Calculated properties

We ran r2SCAN disordered spins, mean field on tetragonal CaGe2Mn2 [#139] (transition: Néel) and found that its MFA antiferromagnetic ordering temperature T_N from disordered magnetic moments is 1231 K.
When MgMnGe [P4/nmm] (transition: Néel) is calculated with PBE disordered spins, mean field, the MFA antiferromagnetic ordering temperature T_N from disordered magnetic moments is 503 K.
When hexagonal ordered MnSe0.5S0.5 [#187] (transition: Néel) is calculated with r2SCAN disordered spins, mean field, the MFA antiferromagnetic ordering temperature T_N from disordered magnetic moments is 695 K.
We ran PBE disordered spins, mean field on rhombohedral Ag2MnO2 [#166] (transition: Néel) and found that its MFA antiferromagnetic ordering temperature T_N from disordered magnetic moments is 556 K.
When tetragonal Mn2Si2Sr [#139] (transition: Néel) is calculated with PBE disordered spins, mean field, the MFA antiferromagnetic ordering temperature T_N from disordered magnetic moments is 1105 K.
We ran r2SCAN disordered spins on tetragonal Ca3F4Mn2P2 [#139] (transition: Néel) and found that its MFA antiferromagnetic ordering temperature T_N from disordered magnetic moments is 1698 K.
We ran r2SCAN disordered spins, mean field on manganite (manganese oxyhydroxide) (transition: Néel) and found that its MFA antiferromagnetic ordering temperature T_N from disordered magnetic moments is 90 K.
When monoclinic MnO5V4 [#12] (transition: Néel) is calculated with r2SCAN disordered spins, mean field, the MFA antiferromagnetic ordering temperature T_N from disordered magnetic moments is 897 K.